DFT results

crystal & space group & method & largest atomic magnetic moment [Bohr magnetons] & Js [T] & energetic preference for ferromagnetism over the lowest-lying alternative ordering [meV per magnetic atom] \\
\hline
GeO₆V₂ & P4₂/mnm & HSE06 & 0.80 & 0.00 & -9 \\